Within DFT (r2SCAN), Pca2₁ HfO$_{2}$ with 6.25% Y on cation sites, compensated by vacancies on 1.56% of O sites (film orientation (111), biaxial strain -2%, alloy model: one Hf$_{30}$Y$_{2}$O$_{63}$ SQS, domain state: single, tensor axes: 1 = long axis, 3 = P direction from the fluorite reference) (remark: not checked against measurements) is found to have a piezoelectric constant e$_{33}$ of -1.41 C/m², a piezoelectric constant e$_{31}$ of -1.09 C/m², a piezoelectric constant e$_{32}$ of -1.40 C/m², a piezoelectric constant e$_{15}$ of -0.13 C/m² and a piezoelectric constant e$_{24}$ of 0.69 C/m².
Zn in place of one Ir atom 1.8 Å below the Ir(100) surface was studied in rev-vdW-DF2 (remark: the real surface reconstructs, unlike this one), where its z(Zn) − z(top atoms of clean surface) equals -1.91 Å, its deviation of the zinc atom from the regular lattice position equals 0.08 Å, its closest zinc–iridium contact distance equals 2.67 Å, its q$_{Bader}$(Zn) equals 0.63 e and its largest atomic displacement in the host lattice equals 0.05 Å.
D024 ZrPd3 (P63/mmc) (r2SCAN structure) was studied in DFT (r2SCAN), where its ⟨v$_{F}$⟩ equals 5.93 ×10⁵ m/s.
Within DFT (r2SCAN), a C$_{\mathrm{Si}}$-Bi$_{\mathrm{Si}}$ pair in diamond cubic Si (charge +1, C3v symmetry, local vibrational mode: the only one, 2-fold degenerate) is found to have a fraction of the mode's kinetic energy localized on the defect's C atom of 0.81, a squared amplitude of the normalized mass-weighted eigenvector on a Si atom 1.99 Å from the defect C, largest of 3 such values of 0.06, a kinetic energy fraction of the mode localized on the 2nd largest contributor of the 3 Si neighbors at 1.99 Å from the defect C of 0.06 and a kinetic energy fraction of the mode localised on the 3rd largest contributor of the 3 Si neighbours at 1.99 Å from the defect C of 0.06.
Within DFT (r2SCAN), B1 ScSe (remark: the lattice has imaginary phonons at 295 K in one or more functionals) is found to have a cell length a of 5.461 Å. Experimentally, it has a = 5.398 Å (NaCl type, 298 K).
Within RPBE + transition-state theory with a kT/h prefactor, vacant O site near the boundary between non-crystalline Al$_{2}$O$_{3}$ and non-crystalline In$_{3}$GaZn$_{2}$O$_{8}$ (0.4 Å into the amorphous In3GaZn2O8 from interface 1, total charge 0, reaction: the O vacancy + H2 → 2 H on its cations) (remark: one path at one site in one model; not checked against measurements) is found to have a log10 of the ZPE-corrected forward rate constant in s⁻¹ at 125 °C of 5.8, a log10 of the ZPE-corrected forward rate constant in s⁻¹ at 400 °C of 8.9, a log10 k_−1 (k_−1 in s⁻¹, reverse step, ZPE-corrected) at 125 °C of 2.0 and a log10 k_−1 (k_−1 in s⁻¹, reverse step, ZPE-corrected) at 400 °C of 6.7.
Within rev-vdW-DF2, acac adlayer/CoSi(100) (Co/Si termination) (1.56 nm² cell, acac: acetylacetonate) (remark: not checked against measurements) is found to have a mean formation energy per adsorbate at 0.6 per nm², referenced to CH$_{4}$(g), H$_{2}$O(g) and H$_{2}$(g) of 3.62 eV, a mean formation energy per adsorbate at 1.3 per nm², referenced to CH$_{4}$(g), H$_{2}$O(g) and H$_{2}$(g) of 3.57 eV, a mean formation energy per adsorbate at 1.9 per nm², referenced to CH$_{4}$(g), H$_{2}$O(g) and H$_{2}$(g) of 3.68 eV, a mean formation energy per adsorbate at 2.6 per nm², referenced to CH$_{4}$(g), H$_{2}$O(g) and H$_{2}$(g) of 3.85 eV, a mean formation energy per adsorbate at 3.2 per nm², referenced to CH$_{4}$(g), H$_{2}$O(g) and H$_{2}$(g) of 4.05 eV and a mean formation energy per adsorbate at 3.8 per nm², referenced to CH$_{4}$(g), H$_{2}$O(g) and H$_{2}$(g) of 4.52 eV.
Within r2SCAN+rVV10, one CH4 molecule in borophosphosilicate glass (Si$_{28}$B$_{6}$P$_{4}$O$_{75}$, B:P:Si = 3:2:14) (guest in the most stable position of one cell, its centre 3.03 Å from the nearest atom of the empty glass, nearest guest–host pair H–O at 2.47 Å) (remark: not checked against measurements; the glass is a bond-switching model) is found to have an insertion energy (from the gas phase, negative when bound) of -0.32 eV and a zero-point energy correction to the solution energy of 0.06 eV.
NiZr$_{2}$P (P2$_{1}$/m) (r2SCAN cell and atomic positions, with c > a > b) was studied in HSE06 + Boltzmann transport with a constant mean free path (remark: the same calculation in r2SCAN missed its lab check; so anisotropic that a polycrystal's value can lie far from the mean), where its direction-averaged initial slope dρ_H/dB of the ordinary Hall resistivity at 295 K (negative if electron-like) equals 0.479 ×10⁻¹⁰ m³/C.
F on O's site in amorphous In-Ga-Zn oxide (In:Ga:Zn = 1:4:1) (at an O site originally bonded to Ga at 1.83 Å, Ga at 1.92 Å, Ga at 2.15 Å, Fermi level at the conduction band minimum, against ½F2 and ½O2) was studied in hybrid DFT (HSE06) (remark: a learned potential made the glass; not checked against measurements; one site in one model), where its charged-state formation energy (q = +1) equals -0.17 eV and its charged-state formation energy (q = -1) equals 0.62 eV.
Within HSE06 on r2SCAN geometries, a Ga atom (neighbours O at 1.82, 1.84, 1.88 and 1.88 Å; nearest metal Ga at 2.83 Å; 4.14 Å from the defect) at an O vacancy (charge +1; the missing O was bonded to 1 Ga and 2 Zn; nearest metals Ga at 1.8 Å, Zn at 2.1 Å, Zn at 2.3 Å, Zn at 3.2 Å and Ga at 3.4 Å) in amorphous Ga-Zn oxide (Ga:Zn = 1:2) (remark: not checked against measurements; a learned potential made the glass; it may ionize in a larger cell; this method's Ga and In couplings were 30 to 70% too small in two measured radicals; the isotropic part lacks core polarization; this form is never the stable one in HSE06) is found to have an isotropic average Tr(A)/3 of the ⁶⁹Ga hyperfine tensor of 92.0 MHz, a gallium-69 principal hyperfine value of least magnitude of 89.0 MHz, a ⁶⁹Ga hyperfine tensor eigenvalue of second-largest magnitude of 90.0 MHz and a principal ⁶⁹Ga HFCC (largest in magnitude) of 97.0 MHz.
Within r2SCAN-D4/SMD//B3LYP-D4 with 12 explicit outer waters, the aqueous half-reaction [SnCl(OH)3(H2O)2] + 2 H⁺ + 2 e⁻ ⇌ [SnCl(OH)(H2O)2] + 2 H2O (remark: the method's mean absolute error on like measurements is 0.30 V) is found to have a standard reduction potential on the SHE scale of 0.01 V.